{"formula": "zinc-blende ZnS", "case": "V_{S}-V_{S}, charge -2, atom: Zn with 2 S at 2.41 to 2.52 Å and 2 Zn at 2.56 to 2.58 Å, 2.2 Å from the defect", "xc": "DFT (r2SCAN)", "remark": "the vacancy's electrons may be shared out unevenly", "ground-state Bader charge of Zn [e]": 0.33, "change in Zn Bader charge relative to the perfect crystal [e]": -0.61}
{"formula": "hydroxyl-terminated wurtzite ZnO(0001) with bridging OH at a surface density of 5.6 nm⁻²", "case": "surface Zn atom (bonded to 4 O; 1.3 Å below the adsorbate-free surface's top heavy atom; one of 3 alike) beside reacted AlEt3 (split into C4H10Al (on O) and C2H5 (on Zn)), adsorbate coverage of 0.92 per nm²", "xc": "r²SCAN on r²SCAN+rVV10 geometries", "remark": "the slab has an unscreened polarization field; other products may be lower", "Bader charge on Zn in the ground state [e]": 1.29, "Bader atomic charge q(Zn) in the core-hole final state, hole charge counted [e]": 1.88, "initial-state Zn 2p3/2 CLS range over like atoms (max − min) [eV]": 0.40}